r²SCAN+rVV10 on rescaled r²SCAN geometries gives Cl in an interstitial position in HfN (Fm-3m) (Cl takes a site of N and pushes that atom out, under 1 bar each of HCl and H2, if no compound forms) (remark: not checked against measurements; the small cell strains the interstitial, raising its energy) a log10 of the solubility in Cl atoms per host atom (100 °C) of -116.5, a log10 of the solubility in Cl atoms per host atom (400 °C) of -66.8 and a log10 of the solubility in Cl atoms per host atom (800 °C) of -43.6.

HSE06 hybrid DFT predicts that an O vacancy with added NH near the interface of Al2O3 on Al0.25Ga0.75N(0001) (0.8 Å into the amorphous Al2O3 from interface 1, the Ga face, (0001), of Al0.25Ga0.75N against Al2O3) (remark: one site in one model; a nearby site is lower; a lower state of another sort isn't counted; a lower structure may be missing; not checked against measurements) has a binding energy (positive if bound) relative to a free NH radical (charge +2 before and after) of 2.35 eV, a binding energy (positive if bound) relative to a free NH radical (Fermi level at the VBM of Al0.25Ga0.75N) of 2.35 eV and a binding energy (positive if bound) relative to a free NH radical (Fermi level at mid-gap of Al0.25Ga0.75N) of 4.83 eV.

r²SCAN+rVV10 predicts that wurtzite GaN with Gd on 33.3% of the cation sites ((0001) film at -3% biaxial strain, one quasi-random Ga32Gd16N48 cell, lowest unconstrained path found for polarization reversal in 48 formula units) (remark: 4f levels left out) has a volume per cation site (at the transition state) of 27.05 Å³, a c/a ratio (at the transition state) of 1.735 and a calculated band gap (at the transition state) of 2.1 eV.

r2SCAN meta-GGA predicts that hafnium interfacial diffusion at the coincidence-lattice interface of Rh(111) against Al-terminated Al2O3(0001) in its α phase (matched at 3:1 surface cells, rotated by 30°, Al2O3 strained by -2.2% and -2.2%) (remark: this method missed its lab check; an idealized interface; the cell's two interfaces act on each other across the thin layer) has an activation energy including any defect formation (along [-101]) of 2.56 eV, an activation energy including any defect formation (along [1-21]) of 2.56 eV, an activation energy in the easiest direction minus the bulk's of -0.99 eV and an activation energy in the easiest direction minus the bulk's, plus the segregation energy of -2.14 eV.